DFT results

Compound, Case, Functional, Remark, AIE (cation rearranges) [eV]
gaseous NbEt4, name: tetraethylniobium, ωB97M-V//ωB97X-D3(BJ), not checked against measurements, 5.81